DFT results

rSCAN gives a sheet of FeBr2 (ferrous bromide) a density of states within about 0.2 eV of the Fermi level of 0.719 states/eV per atom, a spin polarisation near the Fermi level of -100 % and a largest spin moment on one atom of 3.472 μB.
DFT-LDA gives a sheet of MoSeTe (biaxially strained in plane by -2.4%) (remark: doubtful) an electron affinity of 4.40 eV.
DFT (PBEsol) predicts that L10 iron palladium (P4/mmm, tetragonal) (under 10 GPa) has a volume of 12.6 Å³/atom.
r²SCAN+D3(BJ) predicts that Ga2TeSe (P63mc) (remark: doubtful) has a Poisson's ratio (Hill average) of 0.230.